Computed values

| compound | theory | remark | result |
|---|---|---|---|
| cubic ZnFe$_{2}$O$_{4}$(111)/hexagonal AlN(10$\bar{1}$0) interface | r2SCAN+rVV10 | - | interfacial work of separation 3.00 J m-2; smallest cross-interface atomic separation 1.83 angstrom; interface dipole potential step ΔV -0.133 eV |
| cubic HfB$_{12}$(110)/monoclinic ScTaO$_{4}$(110) interface | r2SCAN+rVV10 | this method failed a lab check: work of separation | interfacial work of separation 2.14 J m-2 |
| monolayer Mo$_{x}$W$_{1-x}$S$_{2}$ (x = 0.25) stacked on monolayer HfSeS | r2SCAN+rVV10 with HSE06 band edges | this method failed a lab check: barrier for holes | valence band offset ΔE$_{v}$ (positive if lower in Mo$_{0.25}$W$_{0.75}$S$_{2}$) -0.156 eV |
| Fm-3m RbCl(110) on I-42d CuInSe2(110) | r2SCAN+rVV10 | - | interfacial work of separation 0.365 J m-2; smallest cross-interface atomic separation 2.56 angstrom; interface dipole potential step ΔV -1.88 eV |
| hexagonal Ru(0001)/hexagonal Sc$_{2}$O$_{2}$S(0001) interface | r2SCAN+rVV10 | this method failed a lab check: work of separation | interfacial work of separation 1.23 J m-2 |
| Fd-3m ZrW2(110) on Pm-3m ThTe(110) | r2SCAN+rVV10 | - | interfacial work of separation 3.07 J m-2; smallest cross-interface atomic separation 2.68 angstrom; contact potential 1.48 eV |
| δ-Ni$_{2}$Si(100) on a rhombohedral YOF(01$\bar{1}$2) substrate | r2SCAN+rVV10 with HSE06 band edges | this method failed a lab check: a barrier's change between two metals on one substrate | Φ$_{Bn}$ 2.56 eV; Φ$_{Bp}$ 4.09 eV |
| Fm-3m SrO(100) on F-43m BN(100) | r2SCAN+rVV10 | - | interfacial work of separation 3.76 J m-2; smallest cross-interface atomic separation 1.46 angstrom; interface dipole potential step ΔV -4.75 eV |
| orthorhombic W$_{2}$C(010) on a rhombohedral AlF$_{3}$(01$\bar{1}$2) substrate | r2SCAN+rVV10 with HSE06 band edges | this method failed a lab check: a barrier's change between two metals on one substrate | Φ$_{Bn}$ 3.37 eV; Φ$_{Bp}$ 7.37 eV |
| I-42m Cu2ZnGeS4(110)/Fm-3m K2S(110) heterojunction | r2SCAN+rVV10 with HSE06 band edges | - | valence band offset ΔE$_{v}$ (positive if lower in K$_{2}$S) 0.341 eV; conduction band offset ΔE$_{c}$ (positive if lower in K$_{2}$S) -1.35 eV |
| rhombohedral Ca$_{2}$AsI(10$\bar{1}$1) on a cubic GaAs(110) substrate | r2SCAN+rVV10 with HSE06 band edges | - | valence band offset ΔE$_{v}$ (positive if lower in GaAs) 0.445 eV; conduction band offset ΔE$_{c}$ (positive if lower in GaAs) 1.24 eV |
| tetragonal Hf$_{5}$Te$_{4}$(110)/bcc W(110) interface | r2SCAN+rVV10 | - | interfacial work of separation 2.51 J m-2; smallest cross-interface atomic separation 2.78 angstrom; contact potential -1.46 eV |